Computed values

| crystal | space group | case | theory | remark | formation energy E_f [eV] |
|---|---|---|---|---|---|
| HfNbIn | I4mm, tetragonal | neutral Hf(In), 27-atom cell, chemical potentials of the pure elements | r²SCAN+D3(BJ) | - | 0.2 |
| BaCu₃S₃ | R3̄, rhombohedral | neutral Baᵢ, 28-atom cell, chemical potentials of the pure elements | optPBE-vdW | doubtful: it includes the strain energy of another functional's geometry | -3.1 |
| Ga₈PAs₄Sb₃ | R3m, rhombohedral | neutral Asᵢ, 48-atom cell, chemical potentials of the pure elements | r2SCAN meta-GGA | - | 3.0 |
| SrMg₂AuGa | I4mm, tetragonal | neutral Au(Ga), 25-atom cell, chemical potentials of the pure elements | DFT (PBEsol) | - | -0.7 |
| HfCo₂P₂ | P3̄m1, trigonal | neutral V(Co), 30-atom cell, chemical potentials of the pure elements | r²SCAN+rVV10 | - | 1.1 |
| B4P2AsSb | R3m | neutral P vacancy (site 2 of 2), 72-atom cell, from the pure elements | HSE06 hybrid DFT | doubtful: it includes the strain energy of another functional's geometry | 6.2 |
| BaLa4FeCu4O13 | P4/m | neutral La vacancy, 46-atom cell, from the pure elements | SOGGA | doubtful: it includes the strain energy of another functional's geometry | 9.2 |
| Ta₃Mo | Fm3̄m, cubic | neutral V(Mo), 32-atom simulation cell, Ta-rich chemical potentials | SevenNet-0 (machine-learned potential) | - | 2.9 |
| CdZn₅S₆ | Cm, monoclinic | neutral V(S) (site 4 of 6), 48-atom cell, chemical potentials of the pure elements | MACE-MPA-0 (machine-learned potential) | - | 3.5 |
| Sr₂NiSi₃ | Pmm2, orthorhombic | neutral V(Si) (next to 2 Ni and 1 Si), 24-atom cell, chemical potentials of the pure elements | AM05 | doubtful: it includes the strain energy of another functional's geometry | 2.4 |
| TiAlN | I4̄m2, tetragonal | neutral Ti(Al), 30-atom cell, chemical potentials of the pure elements | r2SCAN meta-GGA | - | -2.0 |
| RbAg₂FeV₂O₈ | P3̄, trigonal | neutral Feᵢ, 42-atom cell, chemical potentials of the pure elements | HSE06 hybrid DFT | not the ground state; doubtful: it includes the strain energy of another functional's geometry | 1.4 |
| Rb₄IrO₄ | C2/m, monoclinic | neutral V(Rb) (4-fold site), 36-atom cell, chemical potentials of the pure elements | SevenNet-l3i5 (machine-learned potential) | - | 1.6 |
| Ru₂Pt₅AgAl₇ | Cm, monoclinic | neutral V(Ru) (site 1 of 2), 45-atom cell, chemical potentials of the pure elements | r2SCAN meta-GGA | - | 1.2 |
| Ta₅NbRu₆ | C2/m, monoclinic | neutral V(Ta) (site 1 of 3), 24-atom cell, chemical potentials of the pure elements | mBEEF | doubtful: it includes the strain energy of another functional's geometry | 3.7 |
| Hg7SeTe6 | Cm | neutral Hg vacancy (site 3 of 7), 42-atom cell, from the pure elements | r²SCAN+D4 | doubtful: it includes the strain energy of another functional's geometry | 1.7 |
| HfMnPd₁₄ | P4/mmm, tetragonal | neutral Mn(Pd) (site 2 of 5), 32-atom cell, chemical potentials of the pure elements | PET-OMat-S (machine-learned potential) | - | -0.9 |
| Ta₂NbMoB₄ | Amm2, orthorhombic | neutral V(B) (site 1 of 3), 24-atom cell, chemical potentials of the pure elements | HSE06 hybrid DFT | doubtful: it includes the strain energy of another functional's geometry | 2.4 |
| Zr₇C₃N₄ | C2/m, monoclinic | neutral V(Zr) (site 1 of 4), 42-atom cell, chemical potentials of the pure elements | PET-OMAD-S (machine-learned potential) | - | 6.4 |
| Mg₃Pd | P6₃cm, hexagonal | neutral V(Mg) (site 2 of 4), 24-atom simulation cell, Pd-rich chemical potentials | MS-PBEl | doubtful: it includes the strain energy of another functional's geometry | 0.3 |
| La₃ScSn₁₂ | P4/mmm, tetragonal | neutral V(Sn) (site 5 of 5), 32-atom cell, chemical potentials of the pure elements | PET-OMAD-S (machine-learned potential) | - | 0.4 |
| BaAg₂Al₂ | P4/nmm, tetragonal | neutral Al(Ag) (5-fold site), 30-atom cell, chemical potentials of the pure elements | r2SCAN meta-GGA | doubtful | -0.4 |
| Ga3B2As5 | Imm2 | neutral As vacancy (next to 1 B), 50-atom cell, from the pure elements | DFT (PBEsol) | doubtful: it relaxed to a cell whose proportions differ from the given one's by over 8% | 2.5 |
| Ga₃Al₅N₇As | Cm, monoclinic | neutral V(N) (site 6 of 7), 32-atom cell, chemical potentials of the pure elements | mBEEF | doubtful: it includes the strain energy of another functional's geometry | 4.7 |